Simulation summary

Crystal; Space group; Theory; Result
orthorhombic CoIrPd; #59; DFT (r2SCAN); "Js 0.61 T; spin polarization of the density of states at the Fermi level -21 %"
orthorhombic Ce4AmO9; #44; r²SCAN+U; "Js 0.40 T; spin polarization of the density of states at the Fermi level 100 %"
rhombohedral CePuO4; #166; r²SCAN+U; Js 0.58 T
rhombohedral PuHCl2; #160; r²SCAN+rVV10; Js 0.70 T